First-principles data

| crystal | case | method | remark | energy of the transition state relative to the gas-phase reactant [eV] |
|---|---|---|---|---|
| reaction N2H4* → 2 NH2* on Ru(10-15) precovered with 2.4 Me-amd per nm² | 1.69 nm² cell, Me-amd: N,N'-dimethylacetamidinate | RPBE//rev-vdW-DF2 | any barrier to entering the layer is left out | 0.11 |
| (CH3)3CNH2* → CH3C(CH2)(CH3)NH2* + H* on Mo(110) precovered with 1.7 C6H6/nm² | slab cell with a surface area of 1.75 nm² | rev-vdW-DF2 | this method missed its lab check on clean surfaces' barriers; any barrier to entering the layer is left out | -0.55 |
| the reaction Rh(MeCp)(chd)* → Rh(cyclo[CH2CHCHCHCHCH])(MeCp)* + H* on Rh(111) precovered with 7.6 CO per nm² | 1.57 nm² cell, chd: 1,3-cyclohexadiene | rev-vdW-DF2 | this method missed its lab check on clean surfaces' barriers; the barrier may be too high, as the path starts above the reactants' lowest state; any barrier to entering the layer is left out | -1.28 |
| CH3CH2I* → CH2CH2I* + H* on Ir(111) precovered with 2.9 PF3/nm² | slab cell with a surface area of 1.03 nm² | RPBE//rev-vdW-DF2 | any barrier to entering the layer is left out | 1.44 |